[r2SCAN+rVV10] CdAl2SiAs4 (I-42m): E_form = -0.39 eV per atom
[r2SCAN+rVV10] Al2BiAs (I-42d): computed VBM–CBM gap = 1.21 eV
[r²SCAN] NaFe3O5 (C2/m): crystal density = 4.60 g/cm3, E_compound − E_competing phases = 48 meV/atom, atomization energy per atom = 4.94 eV per atom
[a study of an altermagnet's splitting in HSE06 (with r2SCAN+U+rVV10's k-mesh correction)] MnBrCl (P21212) (remark: from a coarse k-mesh): average altermagnetic splitting ⟨ΔE⟩ from HSE06 = 0.068 eV